Computed values

According to r2SCAN+rVV10, the reaction O-Sb(OEt)2* + H2O + H2O → O-Sb(OH)(OEt)* + EtOH + H2O (co-reactant's ligand exchange; following O-H* + Sb(OEt)3 → O-Sb(OEt)2* + EtOH; the grafted Sb is bonded to one O of the surface) on α-cristobalite SiO2(101) terminated by 4.9 non-geminal single silanol groups per nm² (1.63 nm² cell) has a zero-point correction to the activation barrier (from the adsorbed state) of -0.13 eV, a zero-point correction to the transition-state energy (relative to the separated reactants) of 0.08 eV, a zero-point correction to the co-adsorption energy of both molecules before reaction of 0.21 eV and a zero-point correction to the reaction energy (from the separated reactants to the separated products) of 0.03 eV.
According to r2SCAN+rVV10, the reaction As(CH3)3(g) → As(CH3)2* + CH3* (dissociative adsorption; As(CH3)2 goes to the As atom and CH3 to the Ga atom) at two bonded surface atoms (bare Ga and bare As) on GaAs(110) clean surface (1.35 nm² cell) has a zero-point correction to the activation barrier (from the adsorbed state) of -0.10 eV, a zero-point correction to the transition-state energy (relative to the separated reactants) of -0.03 eV, a zero-point correction to the adsorption energy before reaction of 0.06 eV and a zero-point correction to the reaction energy (from the separated reactants to the product) of 0.00 eV.
At the r2SCAN+rVV10 level, the etch step *Al + *NH + HF(g) + HF(g) → *Al-F + *NH-H + HF(g) (HF splitting its H-F bond over Al and NH, with a second HF as the proton's relay) on (10-10) surface of AlN with one NH2 bonded to each outermost aluminum atom and one H to each outermost nitrogen atom (0.93 nm² cell) (remark: other bonds change too; the saddle covers only a later part of the step) shows a zero-point correction to the activation barrier (from the start of the path) of 0.02 eV and a zero-point correction to the transition-state energy (relative to the separated reactants) of 0.20 eV.
At the r2SCAN+rVV10 level, the reaction NMe2* → MeN=CH2* + H* (ligand's decomposition on a metal; following HNMe2 → NMe2* + H) on clean (110) surface of Ta (1.23 nm² cell) (remark: the saddle may be that of another motion; the starting surface has a lower form) shows a zero-point correction to the activation barrier (from the start of the path) of -0.01 eV.
At the r2SCAN+rVV10 level, the reaction SiH4(g) + H* → SiH3* + H2(g) (exchange with a surface group; the molecule's H atom bonds to the surface group's H atom, and the rest of the molecule stays on the surface) at a surface P atom on H-covered 2×2 In0.5Ga0.5P(001) surface (one H on each dimer, 1.28 nm² cell) (remark: one random arrangement of the alloy) shows a zero-point correction to the activation barrier (from the adsorbed state) of -0.10 eV and a zero-point correction to the transition-state energy (relative to the separated reactants) of -0.07 eV.
At the r2SCAN+rVV10 level, the ligand transfer F* + TiCl4 → Cl* + TiFCl3, which hands Cl to a top Hf atom (originally bonded to 6 F; already with 1 Cl in place of as many F) on HfF4(100) slab (1.52 nm² cell) shows a zero-point correction to the activation barrier (from the adsorbed state) of -0.01 eV, a zero-point correction to the transition-state energy (relative to the separated reactants) of 0.03 eV, a zero-point correction to the adsorption energy before reaction of 0.04 eV and a zero-point correction to the reaction energy (from the separated reactants to the separated products) of 0.00 eV.
According to r2SCAN+rVV10, the reaction AlMe2(OiPr) → AlMe(OiPr)* + Me* (dissociative adsorption) on InGaZnO4 (amorphous, bare surface) (1.16 nm² cell) (remark: one patch of a glass that a learned potential made) has a zero-point correction to the activation barrier (from the adsorbed state) of 0.01 eV, a zero-point correction to the transition-state energy (relative to the separated reactants) of 0.04 eV, a zero-point correction to the adsorption energy before reaction of 0.03 eV and a zero-point correction to the reaction energy (from the separated reactants to the product) of 0.06 eV.
According to r2SCAN+rVV10, the ligand transfer F* + SiBr4 → Br* + SiFBr3, which hands Br to a top In atom (originally bonded to 3 O and 3 F) on fluorinated bixbyite In2O3(111), F areal density 3.4 × 10¹⁴ cm⁻² (1.78 nm² cell) (remark: the reagent may bind far more strongly at the surface's O) has a zero-point correction to the activation barrier (from the adsorbed state) of -0.02 eV and a zero-point correction to the adsorption energy before reaction of 0.03 eV.
According to r2SCAN+rVV10, the ligand transfer F* + TiCl4 → Cl* + TiFCl3, which hands Cl to a top Sc atom (originally bonded to 5 F; already with 1 Cl in place of as many F) on five-coordinate site of ScF3(100) (1.62 nm² cell) (remark: other bonds change too; the saddle covers only part of the step) has a zero-point correction to the activation barrier (from the adsorbed state) of 0.00 eV and a zero-point correction to the transition-state energy (relative to the separated reactants) of 0.03 eV.
According to r2SCAN+rVV10, the etch step CH3F(g) → CH3 (on 1 Au) + F (on 2 Au) (CH3F breaking its C-F bond) on clean Au(111) slab (1.16 nm² cell) (remark: a structure isn't fully relaxed) has a zero-point correction to the activation barrier (from the adsorbed state) of -0.10 eV and a zero-point correction to the transition-state energy (relative to the separated reactants) of -0.09 eV.
According to r2SCAN+rVV10, the etch step PF3(g) → F (on 2 Ga) + PF2 (on 1 Ga and 1 O), with the surface's Ga-O parted (PF3 breaking its P-F bond) on β-Ga2O3(010) (clean surface) (1.37 nm² cell) (remark: the path starts from an adduct; the saddle covers only a later part of the step; the surface is metastable, as it has a lower form) has a zero-point correction to the activation barrier (from the adsorbed state) of -0.01 eV.
According to r2SCAN+rVV10, the reaction O-H* + O-AlMe2* → (O)2AlMe* + CH4 (later ligand exchange; following O-H* + AlMe3 → O-AlMe2* + CH4; the grafted Al is bonded to one O and one OH of the surface) on hydroxylated HfO2(-111) of the monoclinic phase, with 2.3 terminal and 2.3 bridging OH groups per nm² (1.31 nm² cell) has a zero-point correction to the activation barrier of -0.13 eV and a zero-point correction to the reaction energy (to the separated products) of -0.04 eV.
At the r2SCAN+rVV10 level, the etch step CH3F(g) → CH3 (on 1 Ge) + F (on 1 Si) (CH3F breaking its C-F bond) on Si0.5Ge0.5(100)-p(2×2) buckled-dimer surface, no adsorbates (1.22 nm² cell) (remark: one random arrangement of the alloy) shows a zero-point correction to the activation barrier (from the adsorbed state) of -0.06 eV, a zero-point correction to the transition-state energy (relative to the separated reactants) of -0.01 eV, a zero-point correction to the adsorption energy before reaction of 0.04 eV and a zero-point correction to the reaction energy (from the separated reactants to the product) of 0.00 eV.
At the r2SCAN+rVV10 level, the etch step *Ta + *OH + HCl(g) + H2O(g) → *Ta-Cl + H2O(g) + H2O(g) (HCl turning OH into H2O, with H2O as the proton's relay) on a-Ta2O5 surface with OH coverage of 4.7 nm⁻² (at a site with one Ta that starts bonded to O at 1.90, O at 1.90, O at 1.90, O at 2.04, O at 2.09 and O at 2.10 Å, 1.27 nm² cell) (remark: one patch of a glass that a learned potential made; the saddle covers only a later part of the step; the surface is metastable, as it has a lower form) shows a zero-point correction to the activation barrier (from the adsorbed state) of 0.07 eV and a zero-point correction to the transition-state energy (relative to the separated reactants) of 0.24 eV.
At the r2SCAN+rVV10 level, the reaction GaMe3 → GaMe2* + Me* (dissociative adsorption) on bare monoclinic-phase ZrO2(-111) (1.33 nm² cell) (remark: the saddle may be that of another motion) shows a zero-point correction to the activation barrier (from the adsorbed state) of -0.04 eV and a zero-point correction to the transition-state energy (relative to the separated reactants) of -0.02 eV.
At the r2SCAN+rVV10 level, the reaction SiH2Cl2(g) + H* → SiHCl2* + H2(g) (exchange with a surface group; the two bonds swap partners) at a surface Sn atom next to Ge on Ge(001)-(2×1)-H surface (2.56 nm² cell) shows a zero-point correction to the activation barrier (from the adsorbed state) of -0.05 eV, a zero-point correction to the transition-state energy (relative to the separated reactants) of -0.03 eV, a zero-point correction to the adsorption energy before reaction of 0.02 eV and a zero-point correction to the reaction energy (from the separated reactants to the separated products) of -0.11 eV.
According to r2SCAN+rVV10, the etch step (*Si)3SiBr + MeOH(g) → (*Si)3Si(OCH3) + HBr(g) (MeOH replacing Br) on Si(111), with one Br on each top Si atom (1.15 nm² cell) has a zero-point correction to the activation barrier (from the adsorbed state) of 0.03 eV, a zero-point correction to the transition-state energy (relative to the separated reactants) of 0.05 eV, a zero-point correction to the adsorption energy before reaction of 0.02 eV and a zero-point correction to the reaction energy (from the separated reactants to the separated products) of -0.10 eV.
At the r2SCAN+rVV10 level, the reaction PH2C(CH3)3(g) → PHC(CH3)3* + H* (dissociative adsorption; PHC(CH3)3 goes to the In atom and H to the P atom) at two top atoms that face each other across a trough (bare In and bare P) on bare (110) face of InP (1.47 nm² cell) shows a zero-point correction to the activation barrier (from the adsorbed state) of -0.11 eV, a zero-point correction to the transition-state energy (relative to the separated reactants) of -0.09 eV, a zero-point correction to the adsorption energy before reaction of 0.02 eV and a zero-point correction to the reaction energy (from the separated reactants to the product) of -0.02 eV.
According to r2SCAN+rVV10, the reaction Bi(CH3)3(g) → Bi(CH3)2* + CH3* (dissociative adsorption; Bi(CH3)2 goes to the As atom and CH3 to the In atom) at two bonded surface atoms (bare In and bare As) on clean InAs(110) (1.57 nm² cell) has a zero-point correction to the activation barrier (from the adsorbed state) of -0.04 eV, a zero-point correction to the transition-state energy (relative to the separated reactants) of 0.00 eV, a zero-point correction to the adsorption energy before reaction of 0.04 eV and a zero-point correction to the reaction energy (from the separated reactants to the product) of 0.01 eV.
According to r2SCAN+rVV10, the reaction B-N-H* + BCl3 → B-N-BCl2* + HCl (next cycle's ligand exchange; following N-H* + BCl3 → N-BCl2* + HCl and then N-BCl2* + NH3 → N-BCl(NH2)* + HCl and then N-BCl(NH2)* + NH3 → N-B(NH2)2* + HCl; the grafted B is bonded to one NH of the surface) on β-Si3N4(0001) with NH2 at 6.0 × 10¹⁴ cm⁻² and NH at 6.0 × 10¹⁴ cm⁻² (1.50 nm² cell) has a zero-point correction to the activation barrier (from the adsorbed state) of -0.11 eV, a zero-point correction to the transition-state energy (relative to the separated reactants) of -0.02 eV, a zero-point correction to the adsorption energy before reaction of 0.09 eV and a zero-point correction to the reaction energy (from the separated reactants to the separated products) of -0.09 eV.
At the r2SCAN+rVV10 level, the etch step (*Ge)2(*GeI)GeI + HF(g) → (*Ge)2GeIF + *GeHI (HF breaking the Ge-Ge dimer bond) on I-terminated Ge(100)-(2×1), one I per dimer atom (1.28 nm² cell) shows a zero-point correction to the activation barrier (from the adsorbed state) of -0.11 eV, a zero-point correction to the transition-state energy (relative to the separated reactants) of -0.08 eV, a zero-point correction to the adsorption energy before reaction of 0.03 eV and a zero-point correction to the reaction energy (from the separated reactants to the product) of 0.00 eV.
At the r2SCAN+rVV10 level, the reaction N-H* + WF6 → N-WF5* + HF (first ligand exchange) on GaN(10-10) terminated by Ga–NH2 and N–H groups (one per surface Ga and N, respectively) (0.99 nm² cell) (remark: other bonds change too) shows a zero-point correction to the activation barrier (from the adsorbed state) of -0.14 eV, a zero-point correction to the transition-state energy (relative to the separated reactants) of -0.07 eV and a zero-point correction to the reaction energy (from the separated reactants to the separated products) of -0.07 eV.
According to r2SCAN+rVV10, the ligand transfer F* + HCl → Cl* + HF, which hands Cl to a top Sn atom (originally bonded to 5 O and 1 F) on fluorinated (110)-oriented rutile SnO2 with a surface fluorine concentration of 9.3 atoms nm⁻² (1.29 nm² cell) (remark: sensitive to the slab's thickness) has a zero-point correction to the activation barrier (from the adsorbed state) of -0.03 eV, a zero-point correction to the transition-state energy (relative to the separated reactants) of 0.01 eV, a zero-point correction to the adsorption energy before reaction of 0.04 eV and a zero-point correction to the reaction energy (from the separated reactants to the separated products) of 0.04 eV.
According to r2SCAN+rVV10, the ligand transfer O* + CCl4 → O-CCl3* + Cl*, which hands Cl to a top Ni atom (originally bonded to 5 O) on NiO(100) at zero adsorbate coverage (1.38 nm² cell) (remark: its electronic state is in doubt; other bonds change too) has a zero-point correction to the activation barrier (from an intermediate) of -0.06 eV and a zero-point correction to the transition-state energy (relative to the separated reactants) of -0.05 eV.